First-principles data

Within r2SCAN meta-GGA, Al diffusion along the Σ19 (331)[1-10] symmetric tilt grain boundary in fcc Cu (remark: this method missed its lab check) is found to have an energy penalty for substitutional occupancy by Al relative to its most stable state there of 0.00 eV, an energy of the Al–vacancy pair on the Cu lattice sites above the Al ground-state configuration there of 0.74 eV and a ΔE_int for Al (interstitial or interstitialcy, relative to the most stable Al state there) of 0.78 eV.